First-principles data

[RPBE] a single Sb adatom on bare TaC(100) (remark: the same calculation in r2SCAN+rVV10 missed its lab check on barriers): adatom migration barrier for hopping in the most favourable direction = 0.834 eV
[GGA-PBEsol] V adatom on adsorbate-free, siloxane-terminated α-quartz SiO2(0001), single-adatom limit (remark: the same calculation in r2SCAN+rVV10 missed its lab check on barriers; the search for paths was incomplete; a saddle lies slightly off the traced path): adatom migration barrier for hopping in the most favourable direction = 0.252 eV, adatom migration barrier for hopping in the second most favorable direction = 0.264 eV
[RPBE] lone W adatom on the Au-alloyed Ru(0001) surface, with Au in 25% of top-layer sites (remark: not checked against measurements; the added element's arrangement is assumed): adatom migration barrier for hopping in the most favourable direction = 2.029 eV, adatom–substrate atom exchange barrier = 1.889 eV
[r2SCAN+rVV10] Ag monomer on bare GaAs(110) (remark: this method missed its lab check on barriers; a lower route may have been missed): adatom migration barrier for hopping in the most favourable direction = 0.225 eV
[r2SCAN+rVV10] Ga monomer on bare AlN(10-10) (remark: this method missed its lab check on barriers): adatom migration barrier for hopping in the most favourable direction = 0.203 eV
[RPBE] lone W adatom on the Cr-alloyed Mo(110) surface, with Cr in 25% of top-layer sites (remark: not checked against measurements; the added element's arrangement is assumed): adatom migration barrier for hopping in the most favourable direction = 1.106 eV, adatom–substrate atom exchange barrier = 1.872 eV
[r2SCAN+rVV10] Ta/Ni(100) (single adatom) (remark: this method missed its lab check on barriers): adatom migration barrier for hopping in the most favourable direction = 1.049 eV, adatom–substrate atom exchange barrier = 1.120 eV
[rev-vdW-DF2] Fe monomer on bare RuAl(110) (remark: the same calculation in r2SCAN+rVV10 missed its lab check on barriers): adatom migration barrier for hopping in the most favourable direction = 0.843 eV
[rev-vdW-DF2] isolated Os adatom on a 1T-ZrS2 monolayer (remark: the same calculation in r2SCAN+rVV10 missed its lab check on barriers): adatom migration barrier for hopping in the most favourable direction = 0.720 eV
[r2SCAN+rVV10] S/Al(111) (single adatom) (remark: this method missed its lab check on barriers): adatom migration barrier for hopping in the most favourable direction = 0.520 eV
[RPBE] Hf/Os(0001) (single adatom) (remark: the same calculation in r2SCAN+rVV10 missed its lab check on barriers): adatom migration barrier for hopping in the most favourable direction = 0.422 eV
[rev-vdW-DF2] single Ge atom adsorbed on the bare (001) surface of W2N in the tetragonal β-Mo2N structure (remark: the same calculation in r2SCAN+rVV10 missed its lab check on barriers; the surface is metastable, as it has a lower form): adatom migration barrier for hopping in the most favourable direction = 1.398 eV
[rev-vdW-DF2] Pt/Cl/Si(100)-(2×1) (single Pt adatom, one Cl per dimer atom) (remark: the same calculation in r2SCAN+rVV10 missed its lab check on barriers; the adatom is metastable, as it's lower once it enters or rearranges the surface; it may sink or react before it hops): adatom migration barrier for hopping in the most favourable direction = 0.379 eV, adatom migration barrier for hopping in the second most favorable direction = 0.954 eV
[RPBE] a single Au adatom on Ti(0001) under 1.5% of biaxial tension (remark: not checked against measurements): adatom migration barrier for hopping in the most favourable direction = 0.108 eV
[r2SCAN+rVV10] Zr monomer on bare TiC(100) (remark: this method missed its lab check on barriers): adatom migration barrier for hopping in the most favourable direction = 0.520 eV
[r2SCAN+rVV10] Ga/Pt(111) (single adatom) (remark: this method missed its lab check on barriers; the program warned about an electronic state): adatom migration barrier for hopping in the most favourable direction = 0.185 eV
[r2SCAN+rVV10] B monomer on bare MgO(100) (remark: this method missed its lab check on barriers): adatom migration barrier for hopping in the most favourable direction = 1.306 eV
[GGA-PBEsol] Ti monomer on bare InP(110) (remark: the same calculation in r2SCAN+rVV10 missed its lab check on barriers; the adatom is only metastable, as it can enter the surface; the adatom is metastable, as it's lower once it enters or rearranges the surface; it lies within the top layers, so is no ordinary adatom; assumes that the spin changes freely along the path): adatom migration barrier for hopping in the most favourable direction = 1.197 eV, adatom migration barrier for hopping in the second most favorable direction = 2.340 eV
[r2SCAN+rVV10] isolated Ir atom on a MoS2 monolayer under 1.5% in-plane biaxial tensile strain (remark: this method missed its lab check on barriers): adatom migration barrier for hopping in the most favourable direction = 0.987 eV
[RPBE] Hf/Nb(110) (single adatom) (remark: the same calculation in r2SCAN+rVV10 missed its lab check on barriers): adatom migration barrier for hopping in the most favourable direction = 0.253 eV
[r2SCAN+rVV10] lone W adatom on the Cr-alloyed Cu(111) surface, with Cr in 25% of top-layer sites (remark: not checked against measurements; the search for paths was incomplete; a saddle lies slightly off the traced path; functionals disagree on its spin; the added element's arrangement is assumed): adatom migration barrier for hopping in the most favourable direction = 0.187 eV
[r2SCAN+rVV10] isolated V adatom on clean β-Mo2N(001) (remark: this method missed its lab check on barriers; the slab's magnetism may be an artefact): adatom migration barrier for hopping in the most favourable direction = 0.502 eV
[GGA-PBEsol] isolated Ir atom adsorbed on the bare (10-10) facet of wurtzite ZnO (remark: the same calculation in r2SCAN+rVV10 missed its lab check on barriers; the adatom is metastable, as it's lower once it enters or rearranges the surface; it may sink or react before it hops; assumes that the spin changes freely along the path): adatom migration barrier for hopping in the most favourable direction = 0.756 eV, adatom migration barrier for hopping in the second most favorable direction = 2.110 eV
[RPBE] Al/Hf(0001) (single adatom) (remark: the same calculation in r2SCAN+rVV10 missed its lab check on barriers; the slab's magnetism may be an artefact): adatom migration barrier for hopping in the most favourable direction = 0.201 eV
[r2SCAN+rVV10] Ti/Pd(100) (single adatom) (remark: this method missed its lab check on barriers; the adatom is metastable, as it's lower once it enters or rearranges the surface; the slab's magnetism may be an artefact): adatom migration barrier for hopping in the most favourable direction = 1.344 eV, adatom–substrate atom exchange barrier = 0.384 eV
[r2SCAN+rVV10] isolated W adatom on a pseudomorphic Ru monolayer on Ta(110) (remark: not checked against measurements; a lower site may have been missed; the adatom is metastable, as it's lower once it enters or rearranges the surface; it may sink or react before it hops; the adatom is partly embedded, or the surface buckles under it; the program warned about an electronic state; the slab's magnetism may be an artefact; the clean slab's structure differs between functionals; the added element's arrangement is assumed): adatom migration barrier for hopping in the most favourable direction = 0.472 eV
[r2SCAN+rVV10] Nb/W(110) (single adatom) (remark: this method missed its lab check on barriers): adatom migration barrier for hopping in the most favourable direction = 0.630 eV
[HSE06//r2SCAN+rVV10] H (isolated adatom) on ZrO2 (monoclinic, bare (-111) face) (remark: the same calculation in r2SCAN+rVV10 missed its lab check on barriers; it may desorb before it hops): adatom migration barrier for hopping in the most favourable direction = 1.786 eV
[GGA-PBEsol] a single P adatom on monolayer 1T-HfS2 (remark: the same calculation in r2SCAN+rVV10 missed its lab check on barriers): adatom migration barrier for hopping in the most favourable direction = 0.161 eV
[GGA-PBEsol] a single Au adatom on graphene under 1.5% of biaxial tension (remark: the same calculation in r2SCAN+rVV10 missed its lab check on barriers): adatom migration barrier for hopping in the most favourable direction = 0.036 eV
[GGA-PBEsol] Pt/Ag(100) (single adatom) (remark: the same calculation in r2SCAN+rVV10 missed its lab check on barriers): adatom migration barrier for hopping in the most favourable direction = 1.145 eV, adatom–substrate atom exchange barrier = 0.513 eV